Computed values

* CsSiCl₃ (R3m, No. 160): r2SCAN+rVV10 atomic volume 31 Å^3/atom
* bismuth(III) fluoride (P6₃/mmc, No. 194): r2SCAN meta-GGA net magnetic moment μ 0.0 μ_B/atom
* CuAuWTe4 (Ama2): r2SCAN meta-GGA elastic shear modulus 13 GPa, Young's modulus 31 GPa
* LaSeS (Pnma): r2SCAN meta-GGA B0 68 GPa
* NbZr₂Te₇ (I4/mmm, No. 139), carriers: electrons: HSE06 with spin-orbit coupling where it matters, at 300 K electron density-of-states effective mass (HSE06) 1.03 m_e
* Re₂NbHf (Fm3̄m, No. 225), spin-orbit: if heavy: Eliashberg theory (on r2SCAN's linear response, with PBEsol's spin-orbit correction) r2SCAN superconducting transition temperature from isotropic Eliashberg theory including any spin-orbit correction 0.0 K, anisotropic Eliashberg Tc (r2SCAN, with any spin-orbit correction) 0.0 K, r2SCAN electron-phonon coupling constant λ including any spin-orbit correction 0.24, logarithmic average phonon frequency ω_log in r2SCAN, including any spin-orbit correction 18.1 meV, linear specific heat coefficient γel (r2SCAN, incl. any SOC correction) 5.72 mJ/(mol K²), λ⟨ω²⟩ 96 meV²
* (310)-oriented Ga₄GeO₄ surface (I4̄, No. 82): r2SCAN meta-GGA surface energy γ 0.7 J/m²
* ZnAg₂SiO₄ (C222₁, No. 20): r2SCAN meta-GGA electron DOS mass 0.39 m_e, hole DOS mass 8.92 m_e, smallest splitting between the lowest and next conduction bands near the conduction band minimum 3.04 eV, smallest principal value of the conduction-band effective mass tensor 0.30 m_e, heaviest principal electron mass 0.47 m_e, splitting between the spin-up and spin-down conduction band minima 0.00 eV